First-principles data

Formula	Theory	In-N distance (new bond in the first product) [Å]	In-N Mayer bond order (new bond in the first product)	Hirshfeld charge on the In in the first product [e]	Si-C distance (new bond in the second product) [Å]	Si-C Mayer bond order (new bond in the second product)	Hirshfeld charge on the Si in the second product [e]
gas-phase ligand exchange In(CH3)3 + Si(CH3)3(N(CH3)2) → In(N(CH3)2)(CH3)2 + Si(CH3)4	ωB97X-D3(BJ)	2.02	0.99	0.60	1.88	1.12	0.39